DFT results

At the PET-MAD-S 1.6 (machine-learned potential) level, triclinic CaInGaTe2S2 (#1) shows a lowest q = 0 optical phonon frequency ν_opt (minus sign if imaginary) of 61.54 1/cm.
At the DFT-PBEsol level, IrCu3Ag2 (P-3m1) shows a cell volume per atom of 13.7 Å³/atom.
According to DFT-PBEsol, RbRhS2 (R-3m) has a formation energy of -0.80 eV atom⁻¹.
At the DFT-r2SCAN level, monoclinic Li2ThSnSe4 (#10) (-2% (001) biaxial strain) shows a lowest q = 0 optical phonon frequency ν_opt (minus sign if imaginary) of 33.79 1/cm.
According to DFT-PBEsol, Na3AsSe4 (I-42m) (on the lattice of Na3SbSe4) (remark: without LO-TO splitting) has a highest Γ-point phonon frequency of 276 1/cm.
According to MACE-MPA-0 (machine-learned potential), orthorhombic Si7C (#38) has a lowest q = 0 optical phonon frequency ν_opt (minus sign if imaginary) of 103.7 1/cm.
At the DFT-HSE06 level, Pt2CuAl5 (Pm) (on the lattice of Ni2CuAl5) shows a calculated energy gap of 0.00 eV.
At the DFT-PBEsol level, rhombohedral NaOsF6 (#148) (remark: doubtful) shows a me* of 6.18 m_e.
At the DFT (LDA) level, PbBi2SnO6 (R3) shows a lowest q = 0 optical phonon frequency ν_opt (minus sign if imaginary) of 81.16 1/cm.
At the MACE-MPA-0+D3(BJ) (machine-learned potential) level, trigonal Mg2Al2S3Te2 (#164) (biaxially strained by -2.4% in the (0001) plane, cell otherwise fixed) shows an energy relative to the unstrained structure of 10.99 meV atom⁻¹ and a mean in-plane stress σ∥ (positive = tensile) of -3.244 GPa.
At the B3LYP level, rhombohedral InAlS3 (#161) shows a calculated smallest direct gap of 3.001 eV.
According to HISS, tetragonal Ti4TaW3Al2 (#99) has a calculated energy gap of 0.00 eV.